Crystal & Symmetry & Theory & Result \\
\hline
triclinic Pr2MoB2O9 & P-1 & r2SCAN+rVV10 & volumetric mass density 5.07 g/cm³; energy above the convex hull of competing phases 3 meV per atom \\
tetragonal BeAl2SiN4 & I-4 & HSE06 & total magnetic moment per atom 0.00 μB per atom \\